{"formula": "Al5GaTi6", "sg": "P2/m, monoclinic", "xc": "DFT-r2SCAN", "N(EF) [per eV per atom]": 0.58}
{"formula": "CaAgZn11", "sg": "C2/m", "xc": "DFT-r2SCAN", "N(EF) [per eV per atom]": 0.34}
{"formula": "InCuY4", "sg": "P21/m, monoclinic", "xc": "DFT-r2SCAN", "N(EF) [per eV per atom]": 0.66}
{"formula": "Al11S16", "sg": "P-4m2, tetragonal", "xc": "DFT-r2SCAN", "N(EF) [per eV per atom]": 0.11}
{"formula": "Cu2NiZr3", "sg": "Cmmm, orthorhombic", "xc": "DFT-r2SCAN", "N(EF) [per eV per atom]": 0.85}
{"formula": "Cu5Ni4", "sg": "I4/mmm, tetragonal", "xc": "DFT-r2SCAN", "N(EF) [per eV per atom]": 0.59}
{"formula": "FeCo6Zn", "sg": "P-6m2", "xc": "DFT-r2SCAN", "N(EF) [per eV per atom]": 0.87}
{"formula": "La2Ir3PtP4", "sg": "P-4m2", "xc": "DFT-r2SCAN", "N(EF) [per eV per atom]": 0.39}
{"formula": "Sn2InPd3", "sg": "Cmcm, orthorhombic", "xc": "DFT-r2SCAN", "N(EF) [per eV per atom]": 0.44}
{"formula": "Sc3AsP2", "sg": "Pnma", "xc": "DFT-r2SCAN", "N(EF) [per eV per atom]": 0.11}
{"formula": "Zr3CN2", "sg": "Immm, orthorhombic", "xc": "DFT-r2SCAN", "N(EF) [per eV per atom]": 0.28}
{"formula": "GaRuNiV", "sg": "F-43m, cubic", "xc": "DFT-r2SCAN", "N(EF) [per eV per atom]": 0.16}